Computed values

cubic BaS(100)/cubic Si(111) interface by r2SCAN+rVV10 with HSE06 band edges => VBO (film relative to the substrate) -2.31 eV, CBO (film relative to the substrate) -0.365 eV
F-43m BN(110) on R-3m B6O(01-12), fit 2 by r2SCAN+rVV10 with HSE06 band edges => VBO (film relative to the substrate) -2.14 eV, CBO (film relative to the substrate) 0.845 eV
rock-salt NaI(110)/monoclinic Sc2Si2O7(010) interface by r2SCAN+rVV10 with HSE06 band edges => VBO (film relative to the substrate) 2.13 eV, CBO (film relative to the substrate) 0.213 eV
orthorhombic CaTiO3(100)/trigonal SiO2(10-10) interface by r2SCAN+rVV10 with HSE06 band edges => VBO (film relative to the substrate) 1.08 eV, CBO (film relative to the substrate) -2.85 eV